Simulation summary

Formula & Case & Method & Remark & Mean effective coordination number (ECoN) of Al & Mean Al–ligand bond length [Å] & Mean Al Bader charge [e] & Distance between the closest pair of Al and H atoms [Å] & Average change in bond vectors far from the dopants [Å] \\
\hline
free-standing (010) slab of polar orthorhombic (Pca21) HfO$_2$ with 6 cation layers & polar axis c, 2×1 cell, bare, doped with 1 Al for Hf and 1 interstitial H per 53 Å² cell, dopants in the outermost cation layer at the face with the higher vacuum level before doping & r²SCAN+rVV10 & not checked against measurements & 4.8 & 1.841 & 2.50 & 2.49 & 0.01 \\